Calculated properties

Formula & Case & Method & Remark & O 1s BE shift (initial state only) vs. mean O BE of the defect-free film [eV] & Initial-state contribution to the O 1s binding energy shift, referenced to the same atom with no defect present [eV] \\
\hline
amorphous In-Ga oxide (In:Ga = 1:1) & O atom (bonded to 1 In and 2 Ga; to 2 In and 2 Ga without the defect; 3.88 Å from the defect) at interstitial H (charge -1; as a hydroxyl; nearest metals Ga at 2.4 Å, Ga at 2.5 Å, Ga at 2.5 Å, Ga at 2.8 Å and In at 2.9 Å) & r²SCAN & not checked against measurements; a learned potential made the glass; it may ionize in a larger cell; metals trap two of the electrons, and in HSE06 such forms are almost never as stable as charge +1; includes a lasting rearrangement of the glass; without the cell's charged background, about 0.2 eV higher per unit of positive charge; with the core hole its sign may differ & -0.29 & -0.22 \\
amorphous InGaZnO$_{4}$ (a-InGaZnO$_{4}$) & O atom (neighbours Ga at 1.90 Å (which has 4 O), In at 2.11 Å (5 O), In at 2.13 Å (5 O); 2.66 Å from the defect) at an O vacancy holding one H (charge -1; as H on metal; the missing O was bonded to 1 In, 1 Ga and 1 Zn; nearest metals In at 1.8 Å, Zn at 1.9 Å, Ga at 2.1 Å, In at 2.7 Å and In at 3.5 Å) & r²SCAN & not checked against measurements; a learned potential made the glass; it may ionize in a larger cell; metals trap two of the electrons, and in HSE06 such forms are almost never as stable as charge +1; without the cell's charged background, about 0.2 eV higher per unit of positive charge; with the core hole its sign may differ & 0.29 & 0.42 \\
amorphous In-Ga oxide (In:Ga = 3:1) & O atom (neighbours Ga at 1.86 Å (which has 4 O), In at 2.07 Å (5 O), In at 2.08 Å (5 O); 3.33 Å from the defect) at an O vacancy holding one H (charge +1; as H on metal; the missing O was bonded to 3 In and 1 Ga; nearest metals In at 2.1 Å, In at 2.4 Å, In at 2.5 Å, Ga at 3.2 Å and Ga at 3.4 Å) & r²SCAN & not checked against measurements; a learned potential made the glass; includes a lasting rearrangement of the glass; without the cell's charged background, about 0.2 eV higher per unit of positive charge; with the core hole its sign may differ & 0.23 & -0.40 \\
amorphous Ga-Zn oxide (Ga:Zn = 2:1) & O atom (bonded to 2 Ga and 1 Zn; 3.37 Å from the defect) at interstitial H (charge -1; as a hydroxyl; nearest metals Ga at 2.4 Å, Zn at 2.4 Å, Ga at 2.7 Å, Ga at 2.9 Å and Ga at 2.9 Å) & r²SCAN & not checked against measurements; a learned potential made the glass; metals trap two of the electrons, and in HSE06 such forms are almost never as stable as charge +1; includes a lasting rearrangement of the glass; without the cell's charged background, about 0.2 eV higher per unit of positive charge; with the core hole its sign may differ & 0.38 & 0.52 \\
amorphous Ga$_{2}$O$_{3}$ (a-Ga$_{2}$O$_{3}$) & O atom (bonded to 3 Ga; 3.41 Å from the defect) at interstitial H (charge -1; as a hydroxyl; nearest metals Ga at 2.4 Å, Ga at 2.5 Å, Ga at 2.5 Å, Ga at 2.6 Å and Ga at 2.9 Å) & r²SCAN & not checked against measurements; a learned potential made the glass; metals trap two of the electrons, and in HSE06 such forms are almost never as stable as charge +1; without the cell's charged background, about 0.2 eV higher per unit of positive charge; with the core hole its sign may differ & -0.40 & -0.28 \\
amorphous multicomponent oxide with In, Ga and Zn cations in a mole ratio of 1:1:4 & O atom (bonded to 1 In, 1 Ga and 2 Zn; 3.03 Å from the defect) at an O vacancy (charge +2; the missing O was bonded to 1 Ga and 3 Zn; nearest metals Zn at 2.2 Å, Zn at 2.4 Å, Ga at 2.4 Å, Zn at 2.6 Å and Ga at 3.1 Å) & r²SCAN & not checked against measurements; a learned potential made the glass; without the cell's charged background, about 0.2 eV higher per unit of positive charge; with the core hole its sign may differ & 0.39 & 0.28 \\
amorphous multicomponent oxide with In, Ga and Zn cations in a mole ratio of 2:1:2 & O atom (bonded to 3 In and 1 Zn; 3.06 Å from the defect) at an O vacancy holding two H (charge 0; as two H on metals; the missing O was bonded to 2 In and 2 Zn; nearest metals In at 2.2 Å, In at 2.2 Å, Zn at 2.6 Å, Zn at 3.1 Å and In at 3.7 Å) & r²SCAN & not checked against measurements; a learned potential made the glass; with the core hole its sign may differ & -0.01 & -0.04 \\
amorphous multicomponent oxide with In, Ga and Zn cations in a mole ratio of 5:1:6 & O atom (bonded to 2 In, 1 Ga and 1 Zn; to 1 In, 1 Ga and 1 Zn without the defect; 2.49 Å from the defect) at interstitial H (charge -1; as H on metal; nearest metals Ga at 1.6 Å, Ga at 2.4 Å, Zn at 2.4 Å, Zn at 2.9 Å and In at 3.2 Å) & r²SCAN & not checked against measurements; a learned potential made the glass; usually not the lowest form at this charge; without the cell's charged background, about 0.2 eV higher per unit of positive charge; with the core hole its sign may differ & -0.10 & -0.31 \\